DFT results

We ran r2SCAN+rVV10 on the (0001) surface of yttrium osmium iodide Y₂OsI₂ [R3̄m] and found that its surface energy is 0.12 J/m².